We ran r²SCAN on O migration by the interstitial mechanism in CaF2 (Fm-3m) (path: the lowest for long-range travel, charge 0) (remark: a rival form or path lies close; not checked against measurements) and found that its ΔVm (> 0 if the migration barrier rises under compression) is 6.3 Å³, its dE_m/dε for in-plane biaxial strain, (001) plane (ε > 0 in tension, min. over orientations) is -62 meV/%, its dE_m/dε for in-plane biaxial strain, (001) plane (ε > 0 in tension, max. over orientations) is -26 meV/%, its min. dE_m/dε over orientations (uniaxial stress ∥ [110], tensile ε > 0) is -35 meV/% and its largest (most positive) strain coefficient of the migration energy among orientations, under uniaxial tension along [110] is 21 meV/%.
We ran GGA-PBEsol on Cr migration by the vacancy mechanism in α-Ti (P63/mmc) (path: the lowest for long-range travel within one plane, on Ti's site, paired with a vacancy of Ti) (remark: a rival form or path lies close; this method missed its lab check) and found that its ΔVm (> 0 if the migration barrier rises under compression) is 1.0 Å³, its rate of change of the diffusion barrier with equibiaxial tensile strain in the (001) plane is -7 meV/%, its min. dE_m/dε over orientations (uniaxial stress ∥ [100], tensile ε > 0) is -31 meV/% and its largest (most positive) strain coefficient of the migration energy among orientations, under uniaxial tension along [100] is 42 meV/%.
We ran GGA-PBEsol on migration of the In_Au–V_Au pair in fcc gold (path: the lowest for long-range travel) (remark: a rival form or path lies close; this method missed its lab check) and found that its ΔVm (> 0 if the migration barrier rises under compression) is 2.8 Å³, its dE_m/dε for in-plane biaxial strain, (111) plane (ε > 0 in tension, min. over orientations) is -23 meV/%, its dE_m/dε for in-plane biaxial strain, (111) plane (ε > 0 in tension, max. over orientations) is -15 meV/%, its min. dE_m/dε over orientations (uniaxial stress ∥ [100], tensile ε > 0) is -58 meV/% and its largest (most positive) strain coefficient of the migration energy among orientations, under uniaxial tension along [100] is 28 meV/%.
We ran GGA-PBEsol on Br migration by the interstitial mechanism in wurtzite ZnO (P63mc) (path: the lowest for long-range travel, charge -1) (remark: a rival form or path lies close; not checked against measurements) and found that its ΔVm (> 0 if the migration barrier rises under compression) is -5.8 Å³, its rate of change of the diffusion barrier with equibiaxial tensile strain in the (001) plane is -27 meV/%, its min. dE_m/dε over orientations (uniaxial stress ∥ [100], tensile ε > 0) is -23 meV/% and its largest (most positive) strain coefficient of the migration energy among orientations, under uniaxial tension along [100] is 23 meV/%.